crystal  symmetry  system  functional  remark  result
diamond cubic Si  Fd-3m  interstitial C next to interstitial F, charge 0, spin 1/2, about Cs symmetry, nucleus: Si with 4 Si at 2.34 to 2.36 Å, 3.32 Å from the atom with the most spin, mean of 2 alike  PBEsol on HSE06 geometries  sensitive to the k-mesh  integrated spin magnetization in the atom's Voronoi volume 0.029 electrons
4H-SiC  P63mc  P on Si's site next to a vacancy of C, 4H polytype, charge 0, spin 1/2, on the quasi-cubic site of C and the quasi-cubic site of Si, about Cs symmetry, nucleus: Si with 3 C at 1.89 to 1.98 Å, 3.01 Å from the atom with the most spin, mean of 2 alike  DD-PBE0 on HSE06 geometries  -  integrated spin magnetization in the atom's Voronoi volume 0.094 electrons
HfO2  Pca2_1  Si_Hf defect, charge -1, spin 1/2, about C1 symmetry, nucleus: Si with 3 O at 1.68 to 1.71 Å, part of the defect and with the most spin  PBEsol on HSE06 geometries  the electron may be partly the host's own  integrated spin magnetization in the atom's Voronoi volume 0.552 electrons
β-Si3N4  P6_3/m  Y_Si defect, charge -2, spin 1/2, about Cs symmetry, nucleus: Si with 4 N at 1.70 to 1.74 Å, 5.29 Å from the atom with the most spin, mean of 2 alike  hybrid DFT (HSE06)  this charge is never the stable one  integrated spin magnetization in the atom's Voronoi volume 0.007 electrons; s-projected spin magnetization within the atom's PAW sphere 0.001 electrons; atomic p spin population ρp (PAW sphere) 0.002 electrons; d-orbital spin population in the atom's PAW sphere 0.002 electrons
alpha-quartz SiO2  P3221  B on Si's site next to F on O's site, charge -1, spin 1/2, about C1 symmetry, nucleus: Si with 3 O at 1.65 Å, with the most spin  r2SCAN on HSE06 geometries  this charge is never the stable one  integrated spin magnetization in the atom's Voronoi volume 0.629 electrons